Computed values

1. V₂BiTaO₁₀ in P4, No. 75: DFT (PBEsol) crystal density 5.815 g/cm^3, mean nearest-neighbor separation 1.771 Å, lattice constant a 6.792 Å, lattice parameter c 4.035 Å, ⟨d⟩ from the Bi site to its 6 NNs 2.078 Å